Simulation summary

Within LDA, Pb-site Sn (Sn_{Pb}) in α-PbO (1 in every 16 substituted) (remark: doubtful: it includes the strain energy of another functional's geometry) is found to have a substitution energy E_sub of -0.51 eV.
Within r2SCAN, P substituting for Si (site 1 of 7) in GeSi7 (space group Pm) (1 in 28) is found to have a substitution energy E_sub of 0.40 eV.
Within MACE-MPA-0 (machine-learned potential), Ge-site In (In_{Ge}) (site 2 of 4) in triclinic Si2GeN4 (space group P1) (1 in every 4 substituted) is found to have a substitution energy E_sub of 2.45 eV.
Within PBEsol, Cl-site I (I_{Cl}) in rhombohedral K2O6BrCl (space group R3m) (1 in every 4 substituted) is found to have a substitution energy E_sub of -1.16 eV.
In substituting for Ti (site 1 of 2) in BaSrTi2O6 (space group P4mm) (1 in 8) was studied in PBEsol, where its substitution energy E_sub equals 6.82 eV.
As-site Sn (Sn_{As}) (site 2 of 2) in rhombohedral ordered GaP0.5As0.5 (space group R3m) (1 in every 8 substituted) was studied in SevenNet-0 (machine-learned potential), where its substitution energy E_sub equals 1.08 eV.
Within r2SCAN, Sb-site Sn (Sn_{Sb}) in rhombohedral GeSb2Te4 (space group R-3m) (1 in every 8 substituted) (remark: doubtful: it includes the strain energy of another functional's geometry) is found to have a substitution energy E_sub of -0.40 eV.
Within r²SCAN+D3(BJ)-ATM, Zn-site Cu (Cu_{Zn}) (site 2 of 2) in monoclinic Al3InZn2O8 (space group Cm) (1 in every 4 substituted) (remark: doubtful: it includes the strain energy of another functional's geometry) is found to have a substitution energy E_sub of 2.62 eV.